(10-10) α-quartz SiO2 bearing 7.6 vicinal OH groups per nm², etch step (*O)SiF3 + HF(g) + H2O(g) → *OH + H2O(g) + SiF4(g) (HF breaking the last Si-O back bond, with H2O as the proton's relay; once the site has reacted with 2 HF), 1.31 nm² cell; r2SCAN+rVV10; bond length d_O–H in the product for the bond formed in the reaction: 0.97 angstrom